According to r2SCAN, the Mg6PtO8 (120) surface (#63) has an ionization energy of 5.0 eV.
At the r2SCAN level, the BaCN2 (112) surface (#140) shows an ionization energy of 3.8 eV.
At the r2SCAN level, the (0001) surface of CsTh2P3 (P-3m1) shows an ionization energy of 1.6 eV.
According to r2SCAN, the (20-1) surface of Ge3SiO8 (C2/m) has an ionization energy of 8.2 eV.
At the r2SCAN level, the BiMgSbO6 (110) surface (#102) shows an ionization energy of 7.7 eV.
At the r2SCAN+rVV10 level, the ZnGaGeN3 (010) surface (#9) shows an ionization energy of 5.9 eV.
At the r2SCAN+U+rVV10 level, the SnWO4 (201) surface (#198) shows an ionization energy of 6.5 eV.
According to r2SCAN+rVV10, the AcOBr (001) surface (#129) has an ionization energy of 7.2 eV.
At the r2SCAN level, the SrCdO2 (10-14) surface (#166) shows an ionization energy of 4.2 eV.
According to PBEsol, the Zr4O5N2 (001) surface (#12) has an ionization energy of 5.9 eV.
At the r2SCAN+rVV10 level, the (103) surface of CdAl2S4 (I-42m) shows an ionization energy of 6.8 eV.
At the r2SCAN+rVV10 level, the CaRe2O8 (0001) surface (#164) shows an ionization energy of 9.1 eV.
At the r2SCAN+rVV10 level, the MgBe2S3 (100) surface (#36) shows an ionization energy of 7.2 eV.
At the r2SCAN level, the MgZrN2 (001) surface (#141) shows an ionization energy of 4.1 eV.
At the r2SCAN level, the K2CuBi (100) surface (#63) shows an ionization energy of 1.9 eV.
At the r2SCAN level, the Zn2Sn3Ta2O13 (103) surface (#2) shows an ionization energy of 7.2 eV.
According to r2SCAN, the CuSi2P3 (010) surface (#9) has an ionization energy of 5.0 eV.
According to r2SCAN+rVV10, the (112) surface of Bi2O2Te (I4/mmm) has an ionization energy of 4.8 eV.
According to r2SCAN, the SrPtSi4O10 (001) surface (#130) has an ionization energy of 4.0 eV.
According to r2SCAN, the Na3CdSbO5 (12-2) surface (#2) has an ionization energy of 5.0 eV.
According to r2SCAN+rVV10, the PbSn3Nb4O12F4 (100) surface (#2) has an ionization energy of 6.6 eV.
At the r2SCAN+rVV10 level, the CaIn2Se4 (011) surface (#66) shows an ionization energy of 6.4 eV.
According to r2SCAN, the Nd8O9Se3 (22-1) surface (#11) (remark: 4f levels left out) has an ionization energy of 4.8 eV.
At the r2SCAN level, the KLiCe2O5 (001) surface (#140) shows an ionization energy of 2.9 eV.